With HSE, we obtain for the barium magnesium phosphide Ba2MgP2 (#36) a theoretical band gap of 1.6 eV.